gas-phase ion-pair formation e⁻ + SiMe3(vinyl) → SiMe3⁺ + C2H3⁻ + e⁻
functional: PBE0-D3(BJ)//ωB97X-D3(BJ)
remark: not checked against measurements
thermodynamic threshold energy at 0 K: 9.83 eV

gas-phase reaction e + MoO2Cl2(OH2) → H2O⁺ + MoO2Cl2 + 2e
functional: r2SCAN-D4//ωB97X-D3(BJ)
remark: not checked against measurements
thermodynamic threshold energy at 0 K: 12.68 eV

gas-phase dissociative electron attachment e⁻ + W(CO)4(CNMe) → W(CO)4⁻ + CNMe, CNMe: methyl isocyanide
functional: ωB97M-V//ωB97X-D3(BJ)
remark: not checked against measurements
thermodynamic threshold energy at 0 K: 0.20 eV

gas-phase dissociative ionization e⁻ + WCp(CO) → WCp + CO⁺ + 2 e⁻
functional: PBE0-D3(BJ)//ωB97X-D3(BJ)
remark: not checked against measurements; a ground state's spin is unsure; a structure keeps a stray imaginary mode
thermodynamic threshold energy at 0 K: 16.54 eV

gas-phase dissociative electron attachment e⁻ + Me-amd → CH3NC(CH3)NCH2⁻ + H, parent molecule: the neutral radical of the N,N'-dimethylacetamidinato ligand
functional: r2SCAN-D4//ωB97X-D3(BJ)
remark: not checked against measurements
thermodynamic threshold energy at 0 K: 1.56 eV

gas-phase dissociative electron attachment e⁻ + EtCp → C7H8 (SMILES CCC1=CC=C[C]1) + H⁻, parent molecule: ethylcyclopentadienyl radical
functional: PBE0-D3(BJ)//ωB97X-D3(BJ)
remark: not checked against measurements
thermodynamic threshold energy at 0 K: 4.17 eV

electron-impact fragmentation of IrOF4 gas into the anion IrF4⁻ and the atomic cation O⁺
functional: CCSD(T)//ωB97X-D3(BJ)
remark: not checked against measurements; a large triples correction
thermodynamic threshold energy at 0 K: 11.93 eV

gas-phase electron-impact dissociative ionization TaF2Cl2 + e⁻ → F⁺ + TaFCl2 + 2e⁻
functional: ωB97M-V//ωB97X-D3(BJ)
remark: not checked against measurements; a ground state's spin is unsure; spin-contaminated
thermodynamic threshold energy at 0 K: 23.20 eV

gas-phase ion-pair formation e⁻ + AlH(nBu) → AlH⁻ + nBu⁺ (rearranged) + e⁻
functional: r2SCAN-D4//ωB97X-D3(BJ)
remark: not checked against measurements
thermodynamic threshold energy at 0 K: 8.59 eV

gas-phase dissociative electron attachment e⁻ + NEt2 → CH3CHNCH2CH3 + H⁻, parent molecule: diethylaminyl radical
functional: PBE0-D3(BJ)//ωB97X-D3(BJ)
remark: not checked against measurements
thermodynamic threshold energy at 0 K: 0.77 eV

gas-phase DEA channel TiF(OH) + e⁻ → TiF⁻ + OH
functional: PBE0-D3(BJ)//ωB97X-D3(BJ)
remark: not checked against measurements
thermodynamic threshold energy at 0 K: 4.27 eV

electron-attachment-induced fragmentation of vapor-phase ClO2F into ClOF⁻ and neutral O
functional: PBE0-D3(BJ)//ωB97X-D3(BJ)
remark: not checked against measurements
thermodynamic threshold energy at 0 K: 0.12 eV

electron-impact ion-pair formation from gas-phase GeCl(NH2)3 giving Ge(NH2)3⁺ and Cl⁻
functional: CCSD(T)//ωB97X-D3(BJ)
remark: not checked against measurements
thermodynamic threshold energy at 0 K: 6.79 eV

gas-phase ion-pair formation e⁻ + Ga(SiMe3)Cl2 → Ga(SiMe3)Cl⁺ (rearranged) + Cl⁻ + e⁻
functional: r2SCAN-D4//ωB97X-D3(BJ)
remark: not checked against measurements
thermodynamic threshold energy at 0 K: 6.39 eV

dissociative attachment process e + IrF3(OH) → F⁻ + IrF2(OH) in the gas phase
functional: B2GP-PLYP-D3(BJ)//ωB97X-D3(BJ)
remark: not checked against measurements
thermodynamic threshold energy at 0 K: 0.34 eV

gas-phase dissociative ionization e⁻ + SnHEt2 → SnHEt⁺ + C2H5 + 2 e⁻
functional: ωB97M-V//ωB97X-D3(BJ)
remark: not checked against measurements
thermodynamic threshold energy at 0 K: 9.38 eV